Computed values

According to PBEsol ΔSCF on r²SCAN+rVV10 geometries, an N atom (bonded to 2 H, and to 2 Rh of the surface) of intact adsorbed NH2 on bare Rh(111) (coverage 1.01 per nm²) has a core-level N 1s binding energy (from the Fermi level, calibrated to one measured line) of 398.20 eV. At the rev-vdW-DF2 with HSE06 band edges level, interstitial tantalum (Ta_i) in fluorite calcium fluoride (chemical potentials referenced to the elemental phases) (remark: a lower state may be missing; an unsure finite-size correction; not checked against measurements) shows a formation energy with Fermi level in mid gap of 3.99 eV and a most stable charge with Fermi level in mid gap of 3 e. According to LC-ωPBE-D3(BJ)/SMD//B3LYP-D4, Ge-Si bond oxidation by H2O2 + HCl in water (SiGe, cluster model GeH2(SiH3)-SiH3) (3 extra waters included explicitly, relative to the preassociated etchant at 1 M, single-step oxidation path) (remark: this method missed its lab check; ωB97M-V's barriers for Ge and SiGe are far above those from measured etch rates) has a Gibbs energy barrier at 25 °C (largest rise from the reactants or any minimum reached first) of 163.4 kJ/mol and a log10 of the Eyring rate per bond in s⁻¹ (25 °C, 1 mol/L of preassociated etchant) of -15.8. At the GGA-PBEsol level, tetragonal (P42/nmc) HfO2 doped with 75 at.% Zr (cation basis) (σ = 0, single SQS configuration, Zr24Hf8O64) (remark: the same calculation in r2SCAN+rVV10 missed its lab check) shows an energy relative to the polar Pca21 phase of 38.2 meV per formula unit. At the HSE06 (relaxed in HSE06) + transition-state theory with r²SCAN prefactors level, O vacancy in amorphous Ga–Zn–O with a cation ratio Ga:Zn of 1:2 (structure 5, 156 atoms per cell) (remark: a learned potential made the glass; not checked against measurements) shows an activation energy of the defect's diffusivity (charge +2, 100 to 400 °C) of 1.62 eV and a log10 of the diffusivity's Arrhenius prefactor in cm²/s (charge +2, 100 to 400 °C) of 0.4. According to r²SCAN on r²SCAN+rVV10 geometries, one H2O molecule in hydrogenated amorphous SiCN with 39 atomic percent hydrogen (simulated as Si36N22C28H54) (guest in the most stable position of one cell, its centre 2.09 Å from the nearest atom of the empty glass, nearest guest–host pair H–N at 1.90 Å) (remark: not checked against measurements; the glass is a bond-switching model; for the intact gas, which may also react with the glass) has a solution energy (from the free gas, negative if bound) of -0.41 eV. At the r²SCAN+rVV10 level, the polar Pca2₁ phase of Hf0.5Zr0.5O2 with 18.8 cat.% Ti (all stresses relaxed to zero, one SQS model Hf13Zr13Ti6O64, homogeneous (not domain-wall) switching with polar and spacer layers swapped) (remark: this method missed its lab check; real films switch at far lower fields) shows an intrinsic coercive field from the path's steepest slope (forward) of 7.2 MV/cm and an intrinsic coercive field from the path's steepest slope (backward) of 10.3 MV/cm. At the rev-vdW-DF2 level, Nb on Zr's site in free-standing monolayer ZrNCl (β) (remark: depends on the cell's size; not checked against measurements) shows a formation energy when neutral (from bcc Nb and hcp Zr) of 2.37 eV. According to HSE06, iridium incorporated on the aluminum sublattice (IrAl) in sapphire (alumina) (net spin moment: 2 μB for charge +2, 1 μB for charge +1) (remark: such values missed their lab check) has an emission width at 0 K (electron capture at charge +2) of 0.70 eV. According to PBE0-D3(BJ), gaseous SnH2Br2 has a dipole moment of 2.19 D, a HOMO energy of -8.44 eV, a calculated HOMO-LUMO gap of 6.66 eV, a zero-point energy of 40.3 kJ/mol, a standard entropy at 298 K of 335 J/(mol K) and a harmonic wavenumber of the strongest infrared band of 620 cm-1. According to PBEsol ΔSCF on r²SCAN geometries, interstitial hydrogen neighboring interstitial hydrogen (H_i–H_i) in HZO [Pc, #7] (polar orthorhombic phase, Hf and Zr in alternate (001) planes, charge 0, atom: Hf with 7 O at 2.08 to 2.26 Å and 1 H at 2.43 Å, 2.4 Å from the defect) (remark: such values missed their lab check, which had only other elements; the frozen core may make Hf's shifts 10 to 20% too large) has a core-level Hf 4f binding-energy shift (relative to the perfect crystal) of 0.13 eV. According to rev-vdW-DF2//r²SCAN+rVV10, the reaction O-H* + Hf(OtBu)4 → O-Hf(OtBu)3* + tBuOH (Hf(OtBu)4 = tetrakis(tert-butoxo)hafnium) at a full inhibitor layer of butylphosphonic acid (bound by BuPO3H2 + OH* → PC4H10O3* + H2O; 3.4 per nm²) on OH-terminated amorphous SiO2 (4.1 OH nm⁻²) (slab cell with a surface area of 1.45 nm²) (remark: not checked against measurements; from a constrained structure, not a true saddle; one patch of a glass that a learned potential made; other bonds change too; the slab has a lower form) has a transition-state energy (relative to the separated reactants) of 6.47 eV. According to r²SCAN, an In atom (bonded to 6 O; 3.74 Å from the defect) at an O vacancy (charge 0; the missing O was bonded to 2 In and 2 Zn; nearest metals In at 2.0 Å, In at 2.2 Å, Zn at 2.6 Å, Zn at 3.1 Å and In at 3.7 Å) in amorphous 2:1:2 indium-gallium-zinc oxide (remark: not checked against measurements; a learned potential made the glass; it may ionize in a larger cell; with the core hole its sign may differ) has an initial-state In 1s binding-energy shift (relative to its element's mean in the defect-free film) of 0.16 eV and an initial-state In 1s binding-energy shift (relative to the same atom without the defect) of 0.17 eV. At the GGA-PBEsol level, the CsCl-type RuAl(110) / 6 atomic planes of rock-salt TiN(001) / CsCl-type RuAl(110) junction (bottom/middle/top, surface cell ratio 7:10:7, ε_max = 0.9%, in-plane rotation of close-packed rows between adjacent crystals 9° (lower interface), 9° (upper interface)) (remark: the same calculation in r2SCAN missed its lab check; an idealized interface) shows a work of adhesion (between the TiN and the upper RuAl) of 2.25 J/m². At the RPA@PBEsol//r²SCAN+rVV10 level, HfCl4 on the unhydroxylated clean wz-ZnO(10-10) surface (associative (non-dissociative) adsorption at 0.75 nm⁻²) (remark: not checked against measurements) shows an adsorption energy (negative if bound) of -3.68 eV. At the rev-vdW-DF2 level, *Si3H8 → *SiH3SiHSiH3 + *H on the Co/Si-terminated CoSi(100) facet (remark: this method missed its lab check; it probably has a faster way to split; no saddle was found on the path) shows an energy of the proposed path's top relative to the gas-phase reactant of -3.18 eV.